Simulation summary

Within r²SCAN, a Ga atom (bonded to 4 O; 2.99 Å from the defect) at an O vacancy holding two H (charge +2; as one H on metal and a hydroxyl; the missing O was bonded to 2 In, 1 Ga and 1 Zn; nearest metals In at 2.0 Å, Zn at 2.1 Å, Ga at 2.3 Å, In at 2.8 Å and Zn at 3.2 Å) in amorphous InGaZnO4 (remark: not checked against measurements; a learned potential made the glass; without the cell's charged background, about 0.2 eV higher per unit of positive charge; with the core hole its sign may differ) is found to have an initial-state Ga 1s binding-energy shift (relative to its element's mean in the defect-free film) of 0.18 eV and an initial-state Ga 1s binding-energy shift (relative to the same atom without the defect) of 0.24 eV.

A Ga atom (bonded to 4 O; to 5 O without the defect; 2.47 Å from the defect) at interstitial H (charge +1; as a hydroxyl; nearest metals Zn at 2.4 Å, Ga at 2.5 Å, In at 2.7 Å, Zn at 2.8 Å and Ga at 3.1 Å) in a-InGaZnO (In:Ga:Zn = 2:1:1) was studied in r²SCAN (remark: not checked against measurements; a learned potential made the glass; without the cell's charged background, about 0.2 eV higher per unit of positive charge; with the core hole its sign may differ), where its initial-state Ga 1s binding-energy shift (relative to its element's mean in the defect-free film) equals 0.02 eV and its initial-state Ga 1s binding-energy shift (relative to the same atom without the defect) equals 0.24 eV.

Within r²SCAN, a Ga atom (bonded to 4 O; 3.39 Å from the defect) at an O vacancy (charge 0; the missing O was bonded to 1 In and 2 Ga; nearest metals Ga at 1.5 Å, Ga at 1.6 Å, In at 2.3 Å, Zn at 3.1 Å and Ga at 3.4 Å) in a-InGaZnO (In:Ga:Zn = 1:1:2) (remark: not checked against measurements; a learned potential made the glass; with the core hole its sign may differ) is found to have an initial-state Ga 1s binding-energy shift (relative to its element's mean in the defect-free film) of -0.08 eV and an initial-state Ga 1s binding-energy shift (relative to the same atom without the defect) of -0.02 eV.

A Ga atom (bonded to 4 O; 3.29 Å from the defect) at interstitial H (charge -1; as a hydroxyl; nearest metals Ga at 2.2 Å, Ga at 2.7 Å, Ga at 3.0 Å, Ga at 3.2 Å and Ga at 3.3 Å) in amorphous Ga2O3 was studied in r²SCAN (remark: not checked against measurements; a learned potential made the glass; metals trap two of the electrons, and in HSE06 such forms are almost never as stable as charge +1; includes a lasting rearrangement of the glass; without the cell's charged background, about 0.2 eV higher per unit of positive charge; with the core hole its sign may differ), where its initial-state Ga 1s binding-energy shift (relative to its element's mean in the defect-free film) equals 0.10 eV and its initial-state Ga 1s binding-energy shift (relative to the same atom without the defect) equals 0.14 eV.

A Ga atom (with a share of the trapped electrons; neighbours O at 1.87, 1.90 and 1.91 Å; nearest metal Ga at 2.49 Å; 4.19 Å from the defect) at interstitial H (charge -1; as a hydroxyl; nearest metals Zn at 2.3 Å, Ga at 2.4 Å, Ga at 2.4 Å, In at 2.8 Å and In at 3.2 Å) in a-InGaZnO (In:Ga:Zn = 1:3:2) was studied in r²SCAN (remark: not checked against measurements; a learned potential made the glass; metals trap two of the electrons, and in HSE06 such forms are almost never as stable as charge +1; includes a lasting rearrangement of the glass; without the cell's charged background, about 0.2 eV higher per unit of positive charge; with the core hole its sign may differ), where its initial-state Ga 1s binding-energy shift (relative to its element's mean in the defect-free film) equals 0.13 eV and its initial-state Ga 1s binding-energy shift (relative to the same atom without the defect) equals 0.37 eV.

Within r²SCAN, a Ga atom (with a share of the trapped electrons; neighbours O at 1.86, 1.87 and 1.90 Å; nearest metal In at 2.66 Å; 3.66 Å from the defect) at an O vacancy holding one H (charge -1; as H on metal; the missing O was bonded to 2 In and 1 Ga; nearest metals Ga at 1.7 Å, In at 2.1 Å, Zn at 2.7 Å, In at 3.4 Å and Zn at 3.5 Å) in amorphous In-Ga-Zn oxide (In:Ga:Zn = 4:2:3) (remark: not checked against measurements; a learned potential made the glass; it may ionize in a larger cell; metals trap two of the electrons, and in HSE06 such forms are almost never as stable as charge +1; includes a lasting rearrangement of the glass; without the cell's charged background, about 0.2 eV higher per unit of positive charge; with the core hole its sign may differ) is found to have an initial-state Ga 1s binding-energy shift (relative to its element's mean in the defect-free film) of -0.05 eV and an initial-state Ga 1s binding-energy shift (relative to the same atom without the defect) of -0.27 eV.

Within r²SCAN, a Ga atom (bonded to 4 O; 2.59 Å from the defect) at interstitial H (charge -1; as a hydroxyl; nearest metals Zn at 2.5 Å, In at 2.6 Å, Ga at 2.6 Å, Zn at 2.6 Å and Zn at 2.7 Å) in a-InGaZnO (In:Ga:Zn = 2:1:2) (remark: not checked against measurements; a learned potential made the glass; it may ionize in a larger cell; metals trap two of the electrons, and in HSE06 such forms are almost never as stable as charge +1; without the cell's charged background, about 0.2 eV higher per unit of positive charge; with the core hole its sign may differ) is found to have an initial-state Ga 1s binding-energy shift (relative to its element's mean in the defect-free film) of 0.28 eV and an initial-state Ga 1s binding-energy shift (relative to the same atom without the defect) of -0.06 eV.

Within r²SCAN, a Ga atom (bonded to 6 O; 2.85 Å from the defect) at interstitial H (charge -1; as H on metal; nearest metals Ga at 1.8 Å, In at 1.9 Å, In at 2.7 Å, Ga at 2.9 Å and Ga at 3.4 Å) in amorphous In-Ga oxide (In:Ga = 1:2) (remark: not checked against measurements; a learned potential made the glass; usually not the lowest form at this charge; without the cell's charged background, about 0.2 eV higher per unit of positive charge; with the core hole its sign may differ) is found to have an initial-state Ga 1s binding-energy shift (relative to its element's mean in the defect-free film) of -0.07 eV and an initial-state Ga 1s binding-energy shift (relative to the same atom without the defect) of 0.03 eV.

A Ga atom (bonded to 4 O; to 5 O without the defect; 2.19 Å from the defect) at an O vacancy (charge 0; the missing O was bonded to 3 In and 1 Ga; nearest metals In at 1.7 Å, In at 2.0 Å, Ga at 2.2 Å, In at 2.7 Å and Ga at 3.3 Å) in amorphous In-Ga oxide (In:Ga = 2:1) was studied in r²SCAN (remark: not checked against measurements; a learned potential made the glass; includes a lasting rearrangement of the glass; with the core hole its sign may differ), where its initial-state Ga 1s binding-energy shift (relative to its element's mean in the defect-free film) equals 0.54 eV and its initial-state Ga 1s binding-energy shift (relative to the same atom without the defect) equals 0.63 eV.

A Ga atom (bonded to 5 O; 3.11 Å from the defect) at an O vacancy (charge +2; the missing O was bonded to 3 In; nearest metals In at 2.1 Å, In at 2.4 Å, In at 2.5 Å, Ga at 3.1 Å and Zn at 3.5 Å) in a-InGaZnO (In:Ga:Zn = 5:1:3) was studied in r²SCAN (remark: not checked against measurements; a learned potential made the glass; without the cell's charged background, about 0.2 eV higher per unit of positive charge; with the core hole its sign may differ), where its initial-state Ga 1s binding-energy shift (relative to its element's mean in the defect-free film) equals 0.13 eV and its initial-state Ga 1s binding-energy shift (relative to the same atom without the defect) equals 0.08 eV.

A Ga atom (bonded to 4 O; 3.23 Å from the defect) at an O vacancy (charge +2; the missing O was bonded to 1 Ga and 2 Zn; nearest metals Zn at 2.0 Å, Ga at 2.0 Å, Zn at 2.5 Å, Zn at 3.2 Å and Ga at 3.2 Å) in a-Ga-Zn-O (cation ratio Ga:Zn = 1:5) was studied in r²SCAN (remark: not checked against measurements; a learned potential made the glass; without the cell's charged background, about 0.2 eV higher per unit of positive charge; with the core hole its sign may differ), where its initial-state Ga 1s binding-energy shift (relative to its element's mean in the defect-free film) equals 0.29 eV and its initial-state Ga 1s binding-energy shift (relative to the same atom without the defect) equals 0.16 eV.

Within r²SCAN, a Ga atom (bonded to 4 O; 3.80 Å from the defect) (the higher in shift of 2 such) at an O vacancy holding one H (charge -1; as H on metal; the missing O was bonded to 4 Zn; nearest metals Zn at 1.6 Å, Zn at 1.8 Å, Zn at 1.9 Å, Zn at 2.1 Å and Zn at 2.9 Å) in a-Ga-Zn-O (cation ratio Ga:Zn = 1:2) (remark: not checked against measurements; a learned potential made the glass; it may ionize in a larger cell; metals trap two of the electrons, and in HSE06 such forms are almost never as stable as charge +1; without the cell's charged background, about 0.2 eV higher per unit of positive charge; with the core hole its sign may differ) is found to have an initial-state Ga 1s binding-energy shift (relative to its element's mean in the defect-free film) of -0.75 eV and an initial-state Ga 1s binding-energy shift (relative to the same atom without the defect) of -0.33 eV.